Simulation summary

Q: What does r2SCAN+rVV10 give for LaIn3S6 (P21/m)?
A: The theoretical density is 5.03 g/cm3, the formation energy with respect to competing phases is 17 meV atom⁻¹ and the atomization energy per atom is 4.27 eV/atom.
In the lab, LaIn3S6 (orthorhombic, Pbam) shows a density of 4.1 g/cm³ (directly measured density).

Q: What does r2SCAN+rVV10 give for RhGeTe (Pbca)?
A: The theoretical density is 8.55 g/cm3, the formation energy with respect to competing phases is -60 meV atom⁻¹ and the atomization energy per atom is 4.66 eV/atom.

Task: estimate the r2SCAN result for Hf4N3 (R-3m).
Answer: theoretical density 13.58 g/cm3, formation energy with respect to competing phases 6 meV atom⁻¹, atomization energy per atom 7.44 eV/atom and DOS(E_F) 0.30 per eV per atom

Task: estimate the r2SCAN+rVV10 result for BiBO3 (P21/c).
Answer: theoretical density 6.92 g/cm3, formation energy with respect to competing phases 15 meV atom⁻¹ and atomization energy per atom 5.51 eV/atom